Simulation summary

Ga DB (N_3 back-bonds) with added Cl near the SiO₂/GaN(1-100) interface, 0.6 Å from interface 1 on the GaN side by r2SCAN meta-GGA (remark: one site in one model; the site was built around H, so may be tight; a lower structure may be missing; not checked against measurements) → binding energy (positive if bound) relative to a free Cl atom (charge +1 before and after) 0.68 eV, binding energy (positive if bound) relative to a free Cl atom (charge 0 before and after) 3.07 eV, binding energy (positive if bound) relative to a free Cl atom (Fermi level at the VBM of GaN) 0.90 eV, binding energy (positive if bound) relative to a free Cl atom (Fermi level at mid-gap of GaN) 2.08 eV, binding energy (positive if bound) relative to a free Cl atom (Fermi level at the CBM of GaN) 3.07 eV